First-principles data

Crystal  Space group  System  Method  Remark  Result
molybdomenite (PbSeO3)  -  (001)-oriented surface, 12.8 Å thick layer  PBE  -  electron affinity 2.55 eV
CuPt-ordered GaInSb2  -  (11-20)-oriented surface, 4.4 Å thick layer  LDA  -  ionization energy 5.01 eV
HfSiS  P4/nmm  neutral S vacancy, under -1% of biaxial strain in the (001) plane, 24-atom cell, from the pure elements  LDA  doubtful: it includes the strain energy of another functional's geometry  defect formation energy 4.29 eV
SnKAs  P6_3mc  (10-10)-oriented surface, 3.6 Å thick layer  LDA  -  electron affinity 3.74 eV
Ge5STe4  Cm  (010)-oriented surface, 6.1 Å thick layer  LDA  -  mean distance to the nearest neighbour 2.577 Å; distance between the film's outermost nuclei 4.088 Å; shortest distance between two atoms 2.217 Å
nisbite (NiSb2)  -  (010)-oriented surface, 12.8 Å thick layer  r²SCAN  -  work function 4.64 eV
Zn7S4Se2Te  R3m  Ga_{Zn} (site 5 of 7), substituted fraction x = 1/21  PBEsol  -  substitution energy 1.44 eV
NbCrSeS3  -  nanosheet  HSEsol  -  computed band gap 0.00 eV
Al3Ga3P5As  Pmm2  Si_{P} (site 1 of 3), substituted fraction x = 1/10  PBE  -  computed widest gap near the Fermi level 0.890 eV; computed gap between filled and empty levels 0.000 eV
CoSbS  P2_13  S_{Sb}^0, 24-site supercell, all Δμ = 0 relative to the elemental phases  LAK  doubtful: it includes the strain energy of another functional's geometry  defect formation energy 0.18 eV
Li5Na  P-3m1  -  PBEsol  -  density 0.702 g/cm³; mean distance to the nearest neighbour 2.994 Å; lattice constant a 5.033 Å; lattice constant c 6.225 Å; mean distance from Li to its 8 nearest neighbours 3.087 Å; mean distance from Na to its 8 nearest neighbours 3.124 Å
W2S3Se  Cm  -  PET-MAD-S 1.6+D3(BJ) (machine-learned potential)  -  energy of formation -0.92 eV/atom
Rh2S3  -  (0001) thin film, roughly 8 Å in thickness, outermost Rh sites occupied by Al  rSCAN  -  electron affinity 5.41 eV
CdY4As4S  R3m  (11-20)-oriented surface, 6.8 Å thick layer  PBE  -  surface energy 0.63 J/m2
wurtzite AlP  -  F_{i}^0, 36-site supercell  r²SCAN  -  largest shift of a host atom 0.257 Å
B4N3P  Cm  -  PBEsol  -  lattice constant a 5.968 Å; lattice constant b 2.571 Å; lattice constant c 9.253 Å; density 2.722 g/cm³; mean distance to the nearest neighbour 1.521 Å; β of the conventional cell 92.62 °
WTaN2  Pmn2_1  -  WC  doubtful: it includes the strain energy of another functional's geometry  energy of formation -0.74 eV/atom
Al2NiRu  P4/mmm  (110)-oriented surface, 8.4 Å thick layer  vdW-DF-cx  doubtful: it includes the strain energy of another functional's geometry  surface energy 2.43 J/m2
TaYO4  P2_1/c  (010)-oriented surface, 4.9 Å thick layer  PBE  -  surface energy 0.66 J/m2
Sn2S3Se  Pmc2_1  nanosheet, 1L  HSE06@PBE  doubtful  electron affinity 5.13 eV
GaInS2  R3m  nanosheet, thickness of 4 layers  PBE0@PBE  doubtful  electron affinity 4.65 eV
3R-MoSSe  -  nanosheet, 1L  PBE  doubtful  ionization energy 5.20 eV
WNbS2Se2  P3m1  Sb substituting for S (next to 3 W), 1 in 8  LDA  -  density of states within about 0.4 eV of the Fermi level 0.491 states/eV per atom
Ge3Si2C  P3m1  O_{i}^0, 24-site supercell, all Δμ = 0 relative to the elemental phases  LAK  doubtful: it includes the strain energy of another functional's geometry  defect formation energy -3.43 eV